At the HSE06 level, a defect pair of a beryllium atom occupying a gallium lattice site and a beryllium atom occupying a gallium lattice site in beta-gallium(III) oxide (space group #12) (charge -1, spin 1/2, on the Ga site with 4 O at a mean 1.84 Å and the Ga site with 4 O at a mean 1.84 Å, about Cs symmetry, nucleus: Ga with 6 O at 1.94 to 2.06 Å, 3.22 Å from the atom with the most spin) shows a quadrupole coupling eQVzz/h of ⁶⁹Ga of 7.67 MHz, a field-gradient asymmetry η of 0.19 and a net spin on the atom (in its Voronoi cell) of -0.001 electrons.

At the r2SCAN on HSE06 geometries level, Sn on Ga's site next to a vacancy of Ga in wurtzite GaN (space group P63mc) (charge 0, spin 1, about Cs symmetry, nucleus: Ga with 4 N at 1.92 to 1.95 Å, 1.93 Å from the atom with the most spin, mean of 2 alike) shows a quadrupole coupling eQVzz/h of ⁶⁹Ga of 9.31 MHz and a net spin on the atom (in its Voronoi cell) of -0.004 electrons.